Computed values

tetragonal BiGa₂S₄ (P4/nnc) was studied in DFT (r2SCAN), where its calculated density equals 4.52 g/cc, its decomposition energy (negative if stable) equals -34 meV atom⁻¹ and its cohesive energy Ec equals 3.52 eV/atom. monoclinic AuLa₁₈Mn₈Sb₃₆ (C2) was studied in DFT (r2SCAN), where its bulk modulus K equals 59 GPa. anosovite-type tritantalum pentanitride was studied in DD-r2SCANH with spin-orbit coupling, where its bandgap difference (lowest direct − fundamental, DD-r2SCANH) equals 0.21 eV. Within RPBE, monoclinic NiPTa₂ (P2₁/m) (remark: −1.94 eV and −1.72 eV on other faces) is found to have an adsorption energy of atomic nitrogen at the GGA-RPBE level of -1.71 eV.